Computed values

- Zr2PdGe (P21/m), (100) facet, slab: large: the study of adsorption in BEEF-vdW (on RPBE's structures) BEEF-vdW error estimate for E_ads(C) 0.26 eV, BEEF-vdW uncertainty in the adsorption energy of CH3 0.16 eV, Bayesian error estimate (BEEF-vdW) for the difference in carbon and CH3 adsorption energies 0.29 eV
- TiRhZn (P-3m1), (0001) facet, slab: large: the study of adsorption in BEEF-vdW (on RPBE's structures) BEEF-vdW error estimate for E_ads(C) 0.27 eV, BEEF-vdW uncertainty in the adsorption energy of CH3 0.15 eV, Bayesian error estimate (BEEF-vdW) for the difference in carbon and CH3 adsorption energies 0.27 eV
- Ca3Ni6Sb4As2 (Immm), (130) facet: the study of adsorption in BEEF-vdW (on RPBE's structures) BEEF-vdW error estimate for E_ads(C) 0.23 eV, BEEF-vdW uncertainty in the adsorption energy of CH3 0.09 eV, Bayesian error estimate (BEEF-vdW) for the difference in carbon and CH3 adsorption energies 0.25 eV